Calculations on Li4Al3NbO8 (space group R3m) with DFT (r2SCAN) yield a shear modulus G of 109 GPa and a Young modulus of 265 GPa. Calculations on K7Ba5Cu7O12 (space group P-1) with r2SCAN+U yield a shear modulus G of 22 GPa and a Young modulus of 58 GPa.